Simulation summary

## SF6 on hydroxyl-covered wurtzite ZnO (10-10) with μ1-OH, bridging OH and H2O densities of 3.0, 3.0 and 3.0 nm⁻², respectively, non-dissociative adsorption, θ = 0.75 nm⁻²
r2SCAN+rVV10 results
smallest interatomic distance between non-bonded adsorbate F and surface Zn atoms: 3.19 Å
largest change in S-F bond length on adsorption: -0.005 Å